First-principles data

Compound  System  Method  Remark  Result
decomposition of the NH adsorbate to H and N adatoms on mixed Al/Rh-terminated RhAl(110)  -  rev-vdW-DF2  not checked against measurements  reaction energy for separately adsorbed reactants and products 0.63 eV
amorphous SiO₂ with 4.1 OH per 100 Å² of surface  reaction O-H* + Ru(C6H6)(chd) → O-Ru(C6H6)(chd·H)* (Ru(C6H6)(chd) = (benzene)(1,3-cyclohexadiene)ruthenium) at a full inhibitor layer of bis(dimethylamino)dimethylsilane (bound by SiMe2(NMe2)2 + H* → SiC4H12N* + C2H7N; 2.1 per nm²), less one molecule per cell,, simulation cell cross-section 1.45 nm²  rev-vdW-DF2//r2SCAN+rVV10  not checked against measurements; one patch of a glass that a learned potential made; the reference layer relaxed to a lower form; the slab has a lower form  reaction energy from the separated reactants to the adsorbed products -0.12 eV
clean (001) surface of C54-TiSi₂  reaction MoO2Cl2 → MoOCl* + O* + Cl* (in which further bonds part too), simulation cell cross-section 1.57 nm²  rev-vdW-DF2//r2SCAN+rVV10  not checked against measurements; other bonds change too; the slab has a lower form  ΔE_rxn (separated reactants → adsorbed products, surface annealed) -5.68 eV
CH₃NH* → CH₃N* + H* on Al/Ni-terminated NiAl(110)  -  RPBE//rev-vdW-DF2  not checked against measurements  reaction energy for separately adsorbed reactants and products -0.13 eV
the reaction Ti(N(CH3)2)3(Cp)* → Ti(cyclo[CCHCHCHCH])(N(CH3)2)3* + H* on N/Ti-terminated TiN(100)  -  rev-vdW-DF2  this method puts whole depositions too far uphill  reaction energy for separately adsorbed reactants and products -0.73 eV
rebonded SB step model of otherwise clean Si(001)-(2 × 1)  reaction SiH2Cl* → SiHCl* + H* (decomposition of an adsorbed fragment; the group's H moves to a surface Si atom that is two bonds from its site, and its Si atom bonds to a surface Si atom that is bonded to its site) at two neighbouring rebonded atoms at a step's foot (Si-SiH2Cl and Si-Cl), periodic surface cell, 4.73 nm²  HSE06-D3(BJ)//r2SCAN+rVV10  not checked against measurements; a bare dimer is flat rather than buckled in some state; the steps were kept buckled, though a level form with spins is lower in some methods  energy of the products relative to the reactants -0.72 eV; reaction energy for forming the product at the most favorable site found -1.01 eV
AlH₂I_ad → AlH₂_ad + I_ad on Al-terminated γ-TiAl (110)  -  optB88-vdW//rev-vdW-DF2  this method puts whole depositions too far uphill; a bond is so stretched that an adsorbate may be little more than its pieces  reaction energy for separately adsorbed reactants and products 0.35 eV
reaction Mo(N(CH3)2)* + H* → Mo* + HN(CH3)2* on Si-terminated tetragonal MoSi2(112)  -  rev-vdW-DF2  this method puts whole depositions too far uphill  reaction energy for separately adsorbed reactants and products 0.68 eV
surface reaction CH(ads) + O(ads) → OH(ads) + C(ads) on Rh(111)  -  optB88-vdW//rev-vdW-DF2  not checked against measurements  reaction energy for separately adsorbed reactants and products 0.61 eV
reaction cyclo[CH(SiH)CHCHCHCH]* → cyclo[CH(Si)CHCHCHCH]* + H* on Ni/Si-terminated NiSi(010) (axes b < a < c)  -  optB88-vdW//rev-vdW-DF2  not checked against measurements  reaction energy for separately adsorbed reactants and products 0.42 eV
the reaction Hf(N(CH3)2)4* → Hf(CH3NCH2)(N(CH3)2)3* + H* on Hf/N-terminated HfN(100)  -  optB88-vdW//rev-vdW-DF2  this method puts whole depositions too far uphill; the program warned about an electronic state  reaction energy for separately adsorbed reactants and products -0.76 eV
elementary step C₂H₂* → 2CH* on the Ru(101̄1) surface  -  RPBE//rev-vdW-DF2  not checked against measurements  reaction energy for separately adsorbed reactants and products -1.13 eV
CH₃C(CH)(CH₃)NH₂* → CH₃C(C)(CH₃)NH₂* + H* on Ir(111)  -  optB88-vdW//rev-vdW-DF2  not checked against measurements  reaction energy for separately adsorbed reactants and products -0.09 eV
Mo(110) whose terrace holds 5.4 Cl atoms per nm²  etch step *MoOCl2 + *Cl → MoOCl3(g) (the Mo is an adatom, and takes Cl from the terrace), 1.12 nm^2 surface supercell  RPBE//r2SCAN+rVV10  not checked against measurements; a structure isn't fully relaxed  energy of reaction to the adsorbed products, desorption energy not included 0.49 eV
CH₃OH* → CH₂OH* + H* on Al/Sc-terminated Al₃Sc(111)  -  optB88-vdW//rev-vdW-DF2  not checked against measurements  reaction energy for separately adsorbed reactants and products 0.14 eV
*Ti(C₂H₄)Br₃ → *TiBr₃ + *C₂H₄ on the Al-terminated (110) facet of Al₃Ti  -  rev-vdW-DF2  this method puts whole depositions too far uphill; the program warned about an electronic state  reaction energy for separately adsorbed reactants and products 0.41 eV
clean InAs (110)  reaction P (adatom) + As (top layer) → P (top layer) + As (adatom) (an adatom's exchange into the top layer), periodic surface cell, 1.57 nm²  RPBE//r2SCAN+rVV10  not checked against measurements  energy of the products relative to the reactants -0.08 eV
δ-ZnCl₂(100) surface  ligand transfer Cl* + H(Me2amd) → Me2amd* + HCl (Me2amd = N,N'-dimethylacetamidinate), which hands Me2amd to a top Zn atom (originally bonded to 4 Cl), 1.82 nm^2 surface supercell  RPBE//r2SCAN+rVV10  not checked against measurements; other bonds change too; the product has a lower form  E_rxn, isolated reactants to isolated products 1.51 eV
methylated silica glass (SiCOH) with three Si atoms per methyl group (simulation cell Si₃₀C₁₀O₅₅H₃₀)  reaction Si-CH3 + NH3 → Si-NH2 + CH4 of one molecule with one Si-CH3 bond, attack on Si bonded to 3 O and 1 C, cleaving one typical 1.83 Å bond to C that carries 3 H and 1 Si, at 108°, 112° and 113° to that bond  rev-vdW-DF2 on r2SCAN+rVV10 geometries  the same calculation in r2SCAN+rVV10 missed its lab check on reaction energies; the glass is a bond-switching model  E_products − E_reactants (free molecule and empty glass as reactants, byproduct removed to the gas phase) -0.60 eV
amorphous TiO2 with 4.1 OH per nm²  reaction [C6H6N]* + HfCl4 → Cl* + [C6H6N]HfCl3 at a full inhibitor layer of aniline (bound by aniline + OH* → C6H6N* + H2O; 2.7 per nm²), less one molecule per cell,, 1.46 nm² cell  r2SCAN+rVV10  not checked against measurements; in the adsorbed product the ligand only bridges to the surface; one patch of a glass that a learned potential made  reaction energy from the separated reactants to the adsorbed products -1.34 eV
Si0.5Ge0.5(100), with OH on each dimer's Si and H on its Ge, on alternate sides of the row  reaction aniline → NHPh* + H* (by N-H scission, opening one of the surface's Si-Ge bonds), simulation cell cross-section 1.22 nm²  r2SCAN+rVV10  not checked against measurements; one random arrangement of the alloy  ΔE_rxn (separated reactants → adsorbed products, surface annealed) -0.87 eV
a-Si₃N₄ with 4.3 NH₂/nm² and 4.3 NH/nm²  reaction N-H* + SiH(NMe2)3 → N-Si(NMe2)3* + H2 (SiH(NMe2)3 = tris(dimethylamino)silane), simulation cell cross-section 1.16 nm²  HSE06-D3(BJ)//r2SCAN+rVV10  not checked against measurements; its edge-sharing tetrahedra may be unusually reactive; one patch of a glass that a learned potential made; the slab has a lower form  reaction energy from the separated reactants to the adsorbed products -1.21 eV; ΔE, separated reactants → separated products -1.20 eV
amorphous HfO₂ with 6.7 OH per 100 Å² of surface  reaction C4H12NSi* + H2O → C4H13NOSi + H* at a full inhibitor layer of bis(dimethylamino)dimethylsilane (bound by SiMe2(NMe2)2 + H* → SiC4H12N* + C2H7N; 1.7 per nm²), simulation cell cross-section 1.19 nm²  rev-vdW-DF2//r2SCAN+rVV10  r2SCAN+rVV10 missed its lab check on layers' densities and losses; one patch of a glass that a learned potential made  reaction energy from the separated reactants to the adsorbed products 0.41 eV; ΔE, separated reactants → separated products 0.94 eV; desorption energy E_des of the gas-phase product 0.53 eV
the reaction CCCC* → 2 C2* on Si-terminated PtSi(011) (axes b < a < c)  -  RPBE//rev-vdW-DF2  not checked against measurements  reaction energy for separately adsorbed reactants and products 2.18 eV
native cobalt oxide, modelled as wurtzite CoO(0001) with 5.7 bridging OH/nm²  reaction [C2H3O2]* + Hf(NMe2)4 → NMe2* + [C2H3O2]Hf(NMe2)3* (Hf(NMe2)4 = tetrakis(dimethylamido)hafnium) at a full inhibitor layer of acetic acid (bound by AcOH + OH* → C2H3O2* + H2O; 5.7 per nm²), less one molecule per cell,, simulation cell cross-section 1.40 nm²  optB88-vdW//r2SCAN+rVV10  not checked against measurements; other bonds change too; this method nearly closes the oxide's gap  reaction energy from the separated reactants to the adsorbed products -0.23 eV
reaction Al(N(CH3)2)2(CH3)* → Al(N(CH3)2)(CH3)* + N(CH3)2* on Al-terminated Al3Ta(110)  -  rev-vdW-DF2  this method puts whole depositions too far uphill  reaction energy for separately adsorbed reactants and products 0.30 eV
decomposition of surface-bound RuH₂(PF₃)₂ to RuH(PF₃)₂* and H* on Ru/Si-terminated CsCl-type RuSi (110)  -  rev-vdW-DF2  this method puts whole depositions too far uphill  reaction energy for separately adsorbed reactants and products 0.11 eV
surface reaction RuF₅* + H* → RuF₄* + HF* on the Al-terminated RuAl(100) surface  -  rev-vdW-DF2  this method puts whole depositions too far uphill  reaction energy for separately adsorbed reactants and products 0.08 eV
amorphous Ta₂O₅ with 4.7 OH per 100 Å² of surface  reaction C4H12NOSi* + H2 → C4H13NOSi + H* at a full inhibitor layer of bis(dimethylamino)dimethylsilane (bound by SiMe2(NMe2)2 + H* → SiC4H12N* + C2H7N; 3.1 per nm²), simulation cell cross-section 1.27 nm²  optB88-vdW//r2SCAN+rVV10  r2SCAN+rVV10 missed its lab check on layers' densities and losses; one patch of a glass that a learned potential made; the slab has a lower form  reaction energy from the separated reactants to the adsorbed products 1.32 eV; ΔE, separated reactants → separated products 2.48 eV; desorption energy E_des of the gas-phase product 1.16 eV
decomposition of adsorbed Ta(CH₃)(NH₃)Cl₂ to adsorbed Ta(CH₃)(NH₂)Cl₂ and adsorbed H on the nitrogen-terminated (101̄1) face of ε-TaN  -  RPBE//rev-vdW-DF2  this method puts whole depositions too far uphill  reaction energy for separately adsorbed reactants and products -1.26 eV
the reaction acac* → CH3C(O)CHC(CH2)O* + H* on Si-terminated MnP-type RhSi(011) (axes b < a < c)  acac: acetylacetonate  optB88-vdW//rev-vdW-DF2  not checked against measurements  reaction energy for separately adsorbed reactants and products -0.34 eV
CH₃C(CH)CH₃* dissociation to CH₃C(C)CH₃* and H* on the Mo/N termination of β-Mo₂N(001)  -  rev-vdW-DF2  not checked against measurements  reaction energy for separately adsorbed reactants and products -0.48 eV